Within DFT-PBEsol, YRuB (#189) (using the ScRuB cell parameters) (remark: doubtful) is found to have a DOS near EF (about ±0.2 eV) of 0.691 states/eV per atom.
Within DFT-PBEsol, Al5BP6 (#8) (using the Ga5BP6 cell parameters) is found to have a lowest zone-centre optic mode frequency (negative when imaginary) of 106.1 cm⁻¹ and a ⟨ε∞⟩ of 9.088.
Sn4S3SeTe4 (#156) was studied in DFT (LDA), where its formation enthalpy equals -0.22 eV per atom.
Within DFT (LDA), Nb2SSe2Te (#156) (P3m1-ordered, unlike-pair fraction 27%) is found to have a DOS near EF (about ±0.4 eV) of 0.763 states/eV per atom.